- H/Si(001)-(2×1), H-covered everywhere but the reaction site, reaction SiCl3* + H* → SiCl2* + HCl(g) (elimination from an adsorbed fragment; the group's Cl leaves with the other site's H, and its Si atom bonds to that site) at the two atoms of one dimer (Si-SiCl3 and Si-H), 2.36 nm² cell: transition-state theory on ωB97M-V//r²SCAN+rVV10 with a CCSD(T) cluster correction (remark: not checked against measurements) log10 of k in 1/s for the activated step at a temperature of 400 °C -11.0, log10 of k in 1/s for the activated step at a temperature of 600 °C -5.4, log10 of k in 1/s for the activated step at a temperature of 800 °C -1.8, log10 of k in 1/s for the activated step at a temperature of 1000 °C 0.6
- Si0.5Ge0.5(100)-(2×1), with one Cl on each dimer atom, etch step (*Si)SiCl3 → *SiCl + SiCl2(g) (SiCl2 leaving; once the site has reacted with 2 Cl2), 1.22 nm² cell: transition-state theory on ωB97M-V//r²SCAN+rVV10 (remark: r2SCAN+rVV10 missed its lab check on barriers; includes the strain of a crowded layer; one random arrangement of the alloy; the products lie above the transition state) log10 of the rate constant of the barrier-crossing step at 25 °C, with k in s⁻¹ -1.8, log10 of the rate constant of the barrier-crossing step at 250 °C, with k in s⁻¹ 4.7, log10 of the rate constant of the barrier-crossing step at 600 °C, with k in s⁻¹ 8.1